{"formula": "low-density amorphous structure of InGaZnO₄ at 5.53 grams per cubic centimetre", "case": "Ga atom (neighbours O at 1.84, 1.86, 1.90 and 1.92 Å; nearest metal In at 3.04 Å; 5.0 Å from the defect) at an O vacancy (charge +1; the missing O was bonded to 1 In, 1 Ga and 1 Zn; nearest metals In at 2.3 Å, Zn at 2.3 Å, Ga at 2.6 Å, Zn at 3.2 Å and Zn at 3.4 Å)", "xc": "HSE06 on r2SCAN geometries", "remark": "a learned potential made the glass; it may ionize in a larger cell", "integrated s spin density within the atom's PAW sphere [electrons]": 0.004, "p-projected spin density integrated over the atomic PAW sphere [electrons]": 0.002, "local d spin magnetization in the PAW sphere [electrons]": 0.000}